First-principles data

With GGA-PBEsol, we obtain for neutral Pd<sub>Nb</sub> in ZnPdNbTi in P4mm (32 atoms/cell) (remark: doubtful: the average over energy may be far from the value at the Fermi level itself, and can even change the other way) a density of states within about 0.4 eV of the Fermi energy of 0.796 states/eV per atom. With r²SCAN, we obtain for PtIrEu in Imma a V/N of 18.8 A^3/atom. With PET-OMAD-S+D3(BJ) (machine-learned potential), we obtain for SnAl<sub>2</sub>Br<sub>6</sub> in R3 a formation energy from the elements of -1.07 eV/atom. With LDA, we obtain for a (11-20)-oriented surface of cesium hexafluoroplatinate(IV) (Cs<sub>2</sub>PtF<sub>6</sub>) in P-3m1 (12.4 Å thin film) a CBM depth below vacuum of 4.24 eV. Calculations on a two-dimensional structure of Ti<sub>2</sub>HfTe<sub>6</sub> in P-31m (1-layer) with HISS yield a theoretical VBM–CBM gap of 0.00 eV. With GGA-PBEsol, we obtain for As substituting for Ge (site 1 of 2) in GeSi3 in P-4m2 (1 in 12) a ΔE<sub>sub</sub> of 0.38 eV. Calculations on Ba<sub>Sr</sub> (site 2 of 2) in Bi<sub>2</sub>Sr<sub>3</sub>S<sub>4</sub>Te<sub>2</sub> in R-3m (1 in every 9 substituted) with HSE06+D3(BJ) yield a theoretical widest band gap in the vicinity of the Fermi level of 1.521 eV and a theoretical occupied-unoccupied gap of 1.521 eV. Calculations on C<sub>Ge</sub> (site 2 of 3) in Sn<sub>3</sub>Si<sub>4</sub>Ge<sub>7</sub> in R3 (1 in every 14 substituted) with PET-OMat-S (machine-learned potential) yield a ΔE<sub>sub</sub> of 1.99 eV. With vdW-DF-cx, we obtain for FeNi (100) in P4/nmm (4.9 Å thin film) (remark: doubtful: it includes the strain energy of another functional's geometry) a surface energy σ of 3.24 J m-2. Calculations on Al<sub>B</sub> in T2-phase Ta<sub>5</sub>B<sub>2</sub>Ge (doped with 12.5% aluminum) with HSEsol yield a density of states within about 0.4 eV of the Fermi energy of 0.268 states/eV per atom. Calculations on Ga<sub>2</sub>InBP<sub>4</sub> in Pm with GGA-PBEsol yield a G<sub>H</sub> of 54.56 GPa, an E<sub>VRH</sub> of 136.2 GPa, a ΔE<sub>mix</sub> vs. Pmm2 Ga<sub>3</sub>BP<sub>4</sub> and Pmm2 In<sub>3</sub>BP<sub>4</sub> of 22.75 meV/atom, a Hill-averaged Poisson ratio of 0.248, a theoretical Vickers hardness (H<sub>v</sub>, empirical model) of 8.238 GPa and a polycrystalline P-wave velocity of 6.161 km s⁻¹. With GGA-PBEsol, we obtain for Co substituting for Cu in Cu2ZnGeTe4 in I-42m (1 in 8) (remark: doubtful: the moment doesn't fit the electron count, so bands are partly filled on this k-mesh) a total spin magnetic moment of the cell of 1.444 μ_B and a maximum spin magnetic moment on a single atom of 1.245 μ_B.